Computed values

1. amorphous mixed oxide of indium, gallium and zinc in the atomic proportions 10:1:1, O atom (of a hydroxyl; neighbours In at 2.16 Å (which has 5 O), In at 2.29 Å (6 O), In at 2.46 Å (6 O); H at 0.972 Å; 0.97 Å from the defect) at interstitial H (charge +1; as a hydroxyl; nearest metals In at 2.7 Å, In at 2.7 Å, In at 2.7 Å, In at 3.2 Å and In at 3.2 Å): r²SCAN ΔSCF (remark: a learned potential made the glass; the structure isn't a minimum in HSE06; without the cell's charged background, about 0.2 eV higher per unit of positive charge) ΔE_B(O 1s) with respect to the pristine-film O average 1.61 eV
2. quartz (SiO₂) (space group P3₂21), aluminum at the silicon position paired with zirconium at the silicon position, charge 0, spin 1/2, about C1 symmetry, nucleus: O with 2 Si at 1.61 to 1.62 Å, 4.75 Å from the atom with the most spin: DD-PBE0 on HSE06 geometries (remark: HSE06, which gave the structure, may spread the hole too far) Fermi contact hyperfine coupling a_iso of ¹⁷O -0.50 MHz, anisotropic part b of the ¹⁷O hyperfine interaction (A∥ = a_iso + 2b) -1.88 MHz, C_Q(¹⁷O) -5.29 MHz, integrated spin magnetization in the atom's Voronoi volume 0.009 electrons
3. amorphous Si₂N₂O surface with 1.7 NH₂/nm², 3.4 OH/nm² and 3.4 NH/nm², etch step (*N)(*O)2Si(OH) + H2O(g) → (*N)(*O)Si(OH)2 + *OH (H2O breaking the Si-O back bond), Si center with bond distances of 1.62, 1.63 and 1.63 Å to O and 1.71 Å to N before reaction, 1.63 Å bond cleaved, 1.18 nm² simulation cell: rev-vdW-DF2//r²SCAN+rVV10 (remark: not checked against measurements; its edge-sharing tetrahedra may be unusually reactive; one patch of a glass that a learned potential made; one site of one small amorphous model; the surface is metastable, as it has a lower form) relative energy of the product (separated reactants = 0) 0.36 eV
4. the reactant complex of the gas-phase ligand exchange AlHF2 + BH3 → AlH2F + BH2F, singlet: ωB97X-D3(BJ) Al–F distance (bond broken in the reaction) 1.64 Å, MBO of the Al–F bond that breaks in the reaction 1.14, B–H distance (bond broken in the reaction) 1.29 Å, MBO of the B–H bond that breaks in the reaction 0.51, r(Al–H) for the bond made in the reaction 1.73 Å, Mayer bond order of the new Al–H bond made by the reaction 0.45
5. O vacancy near the SiO₂ interface on the polar faces of 4H-SiC (model 3), interface 2 of a-SiO₂ with the carbon face, (0001̄), of 4H-SiC, depth 2.3 Å in the SiO₂, site bonded to 2 Si, E_F at VBM(4H-SiC), chemical potential from isolated O₂: HISS (remark: one site in one model; not checked against measurements) formation energy of the defect with charge q = +2 5.85 eV, formation energy of the defect with charge q = +1 6.12 eV, formation energy of the defect with charge q = 0 5.72 eV
6. Ru at the coincidence interface of Ir(111) with N-terminated wurtzite AlN(000-1), one solute atom per 0.77 nm², matched at 4:3 surface cells, rotated by 30°, AlN strained by 1% and 1%: DFT (r2SCAN) (remark: not checked against measurements; an idealized interface, with no sites tried inside the AlN; the fracture surfaces are metastable; includes a transfer of charge that parted faces wouldn't have) surface segregation energy E_seg^surf relative to substitution in bulk Ir, solute on the AlN fracture surface (negative if bound) 0.89 eV
7. beta-SiC, nickel at the silicon position, 3C polytype, charge -1, spin 3/2, about Td symmetry, nucleus: Ni with 4 C at 1.98 Å, part of the defect and with the most spin: hybrid DFT (HSE06) (remark: transition-metal guests' couplings missed their lab check; the orbital term is left out, and may be large) dipolar hyperfine parameter T for ⁶¹Ni (A_∥ = A_iso + 2T) 0.00 MHz
8. monoclinic ZrO₂ (space group P2₁/c), carbon at the oxygen position, 4-fold Zr-coordinated O site, mean distance 2.21 Å, total magnetic moment 1 μB for q = -1 and 0 μB for q = -2: DFT (r2SCAN) (remark: one charge is never the lowest (negative U); such values missed their lab check) relaxation energy in charge state -1, from the equilibrium geometry of charge state -2 0.85 eV, dimensionless Huang–Rhys coupling constant S for the defect relaxing in charge state -1 from its charge -2 geometry 19, effective mode energy in charge state -1, one-dimensional -1/-2 configuration coordinate 38 meV, relaxation energy in charge state -2, from the equilibrium geometry of charge state -1 0.87 eV, dimensionless Huang–Rhys coupling constant S for the defect relaxing in charge state -2 from its charge -1 geometry 18, effective mode energy in charge state -2, one-dimensional -1/-2 configuration coordinate 39 meV
9. Si(100)-(2×1), with one H on each dimer atom, reaction Si-H* + Sb(OEt)3 → Si-Sb(OEt)2* + EtOH (ligand exchange on a hydrogen-ended surface), 1.18 nm² cell: r²SCAN+rVV10 ZPE correction to the activation barrier, relative to the adsorbed state -0.03 eV, ZPE contribution to the saddle-point energy relative to the separated reactants -0.03 eV, zero-point correction to E_ads before reaction 0.00 eV, ΔZPE of reaction (separated reactants → separated products) 0.09 eV
10. a-InGaO (In:Ga = 1:5), O atom (bonded to 2 In and 2 Ga; 3.39 Å from the defect) at interstitial H (charge -1; as a hydroxyl; nearest metals Ga at 2.5 Å, Ga at 2.5 Å, Ga at 2.6 Å, Ga at 2.6 Å and Ga at 2.9 Å): DFT (r2SCAN) (remark: not checked against measurements; a learned potential made the glass; metals trap two of the electrons, and in HSE06 such forms are almost never as stable as charge +1; includes a lasting rearrangement of the glass; without the cell's charged background, about 0.2 eV higher per unit of positive charge; with the core hole its sign may differ) O 1s binding energy shift without final-state effects, relative to the O average in the defect-free film 0.54 eV, initial-state O 1s core-level binding energy shift relative to the same atom in the defect-free structure -0.10 eV
11. bare β-Ga2O3(010), N atom (in C2H6N; bonded to 2 C, and to 2 Ga of the surface) of the adsorbed product of the step Hf(NMe2)4 → Hf(NMe2)3* + NMe2*, coverage 0.73 per nm²: r²SCAN ΔSCF on r²SCAN+rVV10 geometries (remark: its lab check passed, but had no case like this; the surface is metastable, as it has a lower form; the product may have lower forms) N 1s BE (vs. E_vac of the adsorbate-free surface, one-point calibration to experiment) 404.85 eV
12. gaseous PCl2(OEt), name: dichloro(ethoxy)phosphine: G0W0@ωB97X-D3(BJ)//ωB97X-D3(BJ) binding energy of occupied level 13 counted down from the HOMO, degenerate levels counted once 19.5 eV
13. shorted FeCAP made of (001)-oriented Pca21 ZrO₂ and (111)-oriented, titanium-terminated TiN electrodes, 8 cation planes thick, rock-salt TiN strained to fit the film, abrupt single-domain model, polarization counted from cubic fluorite, with 1/2 H added for each outermost cation at its top interface, polarized away from the top interface: TASK on r²SCAN+rVV10 geometries (remark: not checked against measurements; a band edge is near the Fermi level in r2SCAN+rVV10, so carriers may spill into the film) out-of-plane electric field in the film (negative when opposite to the polarization) -3.8 MV/cm
14. rutile GeO2 (space group P42/mnm), N on O's site next to interstitial H, charge 0, Cs symmetry: PBEsol at r²SCAN's lattice H···O distance from the defect H atom to the nearest acceptor it points toward 1.919 Å, bond length r(N–H) in the defect centre 1.037 Å
15. hexagonal AlN (space group P6₃mc), recoiling Al atom, wurtzite phase, 106 eV PKA bonded to 4 N, 192 atoms, T = 0 K, launched ~3° off [0001̄] and 69° off the vector to a bonded neighbor, aimed to miss the N atom 3.1 Å ahead by 0.2 Å, one MD run: HSE06 on r²SCAN geometries (remark: not checked against measurements) stored energy of the relaxed damage 11.82 eV
16. Ge(100)-(2×1), with one OH and one H on each dimer, and every OH on the same side of the row, band of the torsion of OH bonded to Ge (the lower in wavenumber of 2 such; one mode per cell) at the reacting site after the step O-H* + SiMe3(NMe2) → O-SiMe3* + HNMe2, 1.3 nm² cell: rev-vdW-DF2 (remark: not checked against measurements; the product may have lower forms) I_IR per cell (E ⊥ surface) 2.4 km/mol
17. F-43m ZnSe containing 6.9×10²⁰ cm⁻³ of Li_Zn defects (3.12% of Zn sites), periodically repeated neutral dopants, lattice constants fixed at the undoped r2SCAN values, no SOC: LAK on r²SCAN geometries (remark: not checked against measurements) M_rms·V_cell for dopant scattering of holes (q = 0.55 Å⁻¹, states 0.19 eV from E_v) 4 eV Å³
18. monoclinic InGaZnO₄ (space group P2/m), zinc-on-gallium antisite paired with a gallium vacancy, ordered cations, spin moment of 3 μB in the +1 charge state and 2 μB in the 0 charge state, with the +1 state in a metastable geometry: DFT (r2SCAN) (remark: the same atoms are lower as another defect; one charge would lose its carrier to a band; such energies were too low in their lab check) vertical emission energy for radiative capture of an electron by the defect in charge state +1 1.42 eV, vertical photoionization energy for hole emission from charge state +1 0.37 eV
19. Al(N(CH₃)₂)* + H* → Al* + HN(CH₃)₂* on Al/Ru-terminated RuAl(110): r²SCAN+rVV10//rev-vdW-DF2 (remark: this method puts whole depositions too far uphill; the slab's lower magnetic state isn't used) ΔE_rxn (species adsorbed separately) 0.48 eV
20. cubic Ga₇AlAs₈ (space group F4̄3m), iridium at the gallium position, ordered compound, not a random alloy, Wyckoff site 4a, 4 × As at d_avg = 2.46 Å: DD-RSH-CAM (remark: spin-orbit coupling matters here, and is left out; less sure for a partly filled d or f shell) ε(1+/0) − E_v 0.70 eV, E_c − ε(1+/0) 1.01 eV, ε(0/1-) − E_v 0.99 eV, E_c − ε(0/1-) 0.72 eV
21. H_O (one H on an O site) in amorphous In-W-Zn oxide with In:W:Zn = 3:1:2, charge state +1, H bonded to W (1.93 Å) and In (1.96 Å), closest O 2.38 Å away from H: DFT (r2SCAN) (remark: a learned potential made the glass; this method's wavenumbers just missed their lab check) largest harmonic wavenumber of the hydrogen vibrations 1321 cm^-1, net atomic charge of H from Bader analysis -0.45 e
22. the reaction Ti(CH3CH(CH3)O)4* → Ti(CH3CH(CH3)O)3(CH3C(CH3)O)* + H* on Si-terminated C54-TiSi2(111) precovered with 4.4 I per nm², 1.82 nm² cell: harmonic transition-state theory on RPBE//rev-vdW-DF2 (remark: may be too fast, as any rise to the separated fragments isn't counted; the reactant is unbound in this method, so this means little) base-10 logarithm of the forward reaction rate constant in s⁻¹ at 200 °C -12.7, base-10 logarithm of the forward reaction rate constant in s⁻¹ at 300 °C -8.5, base-10 logarithm of the forward reaction rate constant in s⁻¹ at 400 °C -5.6
23. α-SnO (space group P4/nmm), interstitial hydrogen atom, charge +1, C1 but nearly Cs symmetry, local vibrational mode: the highest of 3, mainly a stretch of O-H: RPBE at r²SCAN's lattice (remark: the structure may be metastable in r2SCAN) mode frequency (harmonic) 3244 cm^-1
24. gas-phase dissociative electron attachment e⁻ + Hf(NMe2)3(OAc) → Hf(NMe2)2(OAc) + NMe2⁻: B2GP-PLYP-D3(BJ)//ωB97X-D3(BJ) (remark: not checked against measurements) thermodynamic threshold energy at 0 K 3.81 eV
25. O vacancy near the interface of HfO2/SiO2 on Si(001) (model 2), 1.0 Å inside the amorphous SiO₂ layer from interface 1, the top (001) Si face: TASK (remark: one site in one model; shallow levels aren't counted) q for all E_F within the Si band gap 0.00 e
26. ferroelectric orthorhombic HfO₂, silicon at the hafnium position paired with the oxygen self-interstitial, charge -1, spin 1/2, about C1 symmetry, nucleus: O with 1 Si at 1.76 Å, 1 O at 1.98 Å and 2 Hf at 2.13 to 2.26 Å, part of the defect and with the most spin: DD-PBE0 on HSE06 geometries (remark: this charge is never the stable one; the electron may be partly the host's own; the sign means little, as η is near 1) C_Q(¹⁷O) -5.58 MHz
27. amorphous mixed oxide of indium, gallium and zinc in the atomic proportions 1:4:1, O atom (of a hydroxyl; neighbours Ga at 1.87 Å (which has 4 O), Ga at 2.15 Å (5 O), In at 2.34 Å (6 O); H at 0.995 Å; 1.0 Å from the defect) at interstitial H (charge +1; as a hydroxyl; nearest metals Ga at 2.2 Å, Zn at 2.4 Å, Ga at 2.7 Å, In at 2.8 Å and In at 2.9 Å): r²SCAN ΔSCF (remark: a learned potential made the glass; without the cell's charged background, about 0.2 eV higher per unit of positive charge) ΔE_B(O 1s) with respect to the pristine-film O average 1.62 eV
28. a-GaZnO (Ga:Zn = 1:1), Zn atom (bonded to 4 O; 3.02 Å from the defect) at interstitial H (charge +1; as a hydroxyl; nearest metals Zn at 2.4 Å, Zn at 2.5 Å, Zn at 2.5 Å, Ga at 3.0 Å and Zn at 3.0 Å): HSE06 on r²SCAN geometries (remark: such values missed their lab check; a learned potential made the glass) ⁶⁷Zn C_Q 23.4 MHz
29. surface-fluorinated rutile-type SnO₂(110) with an areal F density of 9.3 nm⁻², reaction Sn* + F* + NH3(g) → Sn(NH2)* + HF(g) at a top Sn atom (originally bonded to 5 O and 1 F), cell area 1.29 nm²: HSE06-D3(BJ)//r²SCAN+rVV10 (remark: not checked against measurements; a state may be metastable; sensitive to the slab's thickness) ligand-uptake reaction energy 0.24 eV
30. Nb diffusion along the Σ3 (111)[1-10] symmetric tilt grain boundary in bcc Mo: DFT-PBEsol (remark: the same calculation in r2SCAN missed its lab check) segregation energy referenced to the solute's lowest-energy site in bulk Mo (negative values favor segregation) -0.02 eV
31. a-InZnO (In:Zn = 2:1), O atom (neighbours Zn at 2.06 Å (which has 4 O), In at 2.14 Å (6 O), In at 2.28 Å (6 O), In at 2.28 Å (6 O); 2.49 Å from the defect) at interstitial H (charge -1; as H on metal; nearest metals Zn at 1.7 Å, In at 1.9 Å, In at 2.7 Å, In at 3.1 Å and In at 3.2 Å): HSE06 ΔSCF on r²SCAN geometries (remark: not checked against measurements; a learned potential made the glass; usually not the lowest form at this charge; without the cell's charged background, about 0.2 eV higher per unit of positive charge) ΔE_B(O 1s) with respect to the pristine-film O average -0.74 eV
32. CaTiO₃-based perovskite alloy with 4 Sr on the Ca sublattice and 4 Hf on the Ti sublattice per 8 formula units, one SQS realization, zero-stress geometry, s.g. P1, a ≤ b ≤ c in pseudocubic notation: DFT-PBEsol (remark: not checked against measurements) length of lattice vector a 3.926 Å, unit cell parameter b 3.948 Å, c-axis lattice constant 3.982 Å, unit-cell volume per formula unit (V/Z) 61.73 Å3